YGaN₂ in #115, uniaxial strain ∥ [001]: -1.5%
functional: DFT (PBE)
⟨ε⊥⟩: 0.605 %

MnVN₂ in #166, uniaxial strain ∥ [11-20]: -2%
functional: DFT (PBE)
⟨ε⊥⟩: 0.511 %

ZrAl in P4/mmm, +1.6% uniaxial strain along [001]
functional: r2SCAN meta-GGA
⟨ε⊥⟩: -0.527 %

Mn6O in P-31m, +1% uniaxial strain along [0001]
functional: DFT (PBEsol)
⟨ε⊥⟩: -0.377 %

SnSi₄C₅ in #156, uniaxial strain ∥ [11-20]: +4.5%
functional: DFT (PBEsol)
⟨ε⊥⟩: -0.764 %

Sr₂MnCoO₆ in #123, uniaxial strain ∥ [110]: -2%
functional: DFT (PBEsol)
⟨ε⊥⟩: 0.596 %

tetradymite-type Sb2SeTe2 in R-3m, +3.6% uniaxial strain along [0001]
functional: PBE+D3(BJ)
⟨ε⊥⟩: -0.739 %

PdCu₇In₄ in #164, uniaxial strain ∥ [11-20]: -0.5%
functional: DFT (PBEsol)
⟨ε⊥⟩: 0.235 %